Crystal & System & Method & Remark & Result \\
\hline
4H-SiC & missing Si atom paired with a vanadium substitutional on Si, 4H polytype, charge -2, spin 1/2, on the hexagonal site of Si and the quasi-cubic site of Si, about C1 symmetry, nucleus: C with 4 Si at 1.88 to 1.91 Å, 2.93 Å from the atom with the most spin & DD-PBE0 on HSE06 geometries & the ground state is unsure & ¹³C isotropic hyperfine parameter a$_{iso}$ 11.7 MHz; b(¹³C) (where A∥ = a + 2b) 5.76 MHz; ∫(ρ↑ − ρ↓) dV over the atom's Voronoi cell 0.048 electrons \\
a-Ga-Zn-O (cation ratio Ga:Zn = 1:2) & O atom (bonded to 1 Ga and 3 Zn; 3.47 Å from the defect) at an O vacancy (charge +2; the missing O was bonded to 1 Ga and 3 Zn; nearest metals Zn at 2.1 Å, Ga at 2.3 Å, Zn at 2.5 Å, Zn at 2.7 Å and Zn at 2.9 Å) & LAK on r²SCAN geometries & such values missed their lab check; a learned potential made the glass; includes a lasting rearrangement of the glass & C_Q (e²qQ/h) of ¹⁷O 2.96 MHz \\